DFT-HSE06 run on Sc4Pt2CuZn (R-3m) finished: computed bandgap energy = 0.0 eV
HSE12 run on FeTi2 (#139), (110) facet, slab thickness = 10.4 Å finished: computed bandgap energy = 0.0 eV
DFT-PBEsol run on trirutile zinc tantalate finished: computed bandgap energy = 2.8 eV; vs expt.: ZnTa2O6 (Pbcn): band gap 4.36 eV
DFT-PBEsol run on Zn2HgS3 (#156) finished: computed bandgap energy = 0.7 eV
DFT-HSE06 run on La2AgAuGa4 (Amm2) finished: computed bandgap energy = 0.0 eV
DFT-HSE06 run on ScGe (I41/amd), (101) surface, 7.6 Å film finished: computed bandgap energy = 0.0 eV
r2SCAN+D4 run on GaZn2NO2 (#36), (100) facet, slab thickness = 9.6 Å finished: computed bandgap energy = 1.9 eV
HSEsol run on InGaSb2 (Pmn21), (110) surface, 8.7 Å film finished: computed bandgap energy = 0.9 eV; vs expt.: bulk Ga0.5In0.5Sb (alloy, F-43m): band gap 0.43 eV
HSE12s run on MoVTi2C4 (#160), (11-20) facet, slab thickness = 6.0 Å finished: computed bandgap energy = 0.0 eV
HSEsol run on Pt2BaAs2 (#139), (100) facet, slab thickness = 6.7 Å finished: computed bandgap energy = 0.0 eV
mBEEF run on Al4Ag (#139) finished: computed bandgap energy = 0.0 eV
DFT-HSE06 run on Y2NO (#166), (10-10) facet, slab thickness = 9.8 Å finished: computed bandgap energy = 0.0 eV